First-principles data

According to DFT (PBEsol), MnZn3 in Pm-3m (remark: not the ground state) has a mass per unit volume of 7.996 g cm⁻³, an average nearest-neighbor distance of 2.642 Å, a cell length a of 3.736 Å and a Mn-site bond length averaged over the 12 nearest neighbours of 2.642 Å. When it is measured, a = 3.86 Å (α, L1_2, below 320 C).

According to PET-OMat-S (machine-learned potential), BaSrHf2Ag4Bi4 in R3m (remark: without LO-TO splitting) has an ω_max(Γ) of 143 cm⁻¹.

According to PW91, In4SbAs3 in P-43m (remark: doubtful) has a HV (empirical estimate) of 2.615 GPa, a longitudinal sound velocity vl (polycrystalline) of 3.592 km/s, an isotropic aggregate VS of 1.789 km/s and a Debye characteristic temperature from elastic data of 190.4 K.

At the MACE-MPA-0 (machine-learned potential) level, SiC in P63/mmc shows a relative energy E_rel vs. the P63mc (form 1) polymorph of 895.4 meV/atom.

According to DFT-LDA, SbGaAs2 in P3m1 has a formation energy per atom of 0.06 eV/atom.

At the DFT (PBE) level, WCo7 in Pmm2 (+1.5% biaxial strain in the (100) plane, other dimensions held) shows a DOS within ~0.2 eV of EF of 1.106 states/eV per atom, a spin polarization near the Fermi level of -37.77 %, a maximum local spin moment of 1.672 μB and an average of the two in-plane principal stresses (tension taken as positive) of 6.921 GPa.

At the DFT (PBEsol) level, GaAlN2 in P3m1 (-3% biaxial strain in the (0001) plane) shows a me* of 0.26 m_e.

At the LDA (VWN) level, GdRuNiSi2 in I-4m2 (+2.25% uniaxial strain along [001], other dimensions held) shows a DOS within ~0.2 eV of EF of 0.524 states/eV per atom, a spin polarization near the Fermi level of -2.33 % and a maximum local spin moment of 6.941 μB.